α-quartz SiO2 (P3221), Mg on Si's site next to N on O's site, charge -1, spin 1, about C1 symmetry, nucleus: O with 2 Si at 1.60 to 1.62 Å, 2.71 Å from the atom with the most spin
functional: DD-PBE0 on HSE06 geometries
¹⁷O isotropic hyperfine coupling constant: -3.77 MHz
axial component of the ¹⁷O hyperfine tensor, (A∥ − A_iso)/2: -1.06 MHz
quadrupolar coupling constant χ of oxygen-17: -5.27 MHz
net spin within the atom's Voronoi cell: 0.013 electrons

m-HfO2, Co dopant on a Hf site (Co_Hf), charge +2, spin 3/2, about C1 symmetry, nucleus: O with 1 Co at 1.90 Å and 3 Hf at 2.17 to 2.29 Å, 1.9 Å from the atom with the most spin
functional: r²SCAN on HSE06 geometries
remark: a lower, rearranged state exists; the ground state is unsure; in a test radical the isotropic part was over 25% off the all-electron value
¹⁷O isotropic hyperfine coupling constant: 2.19 MHz
axial component of the ¹⁷O hyperfine tensor, (A∥ − A_iso)/2: 2.81 MHz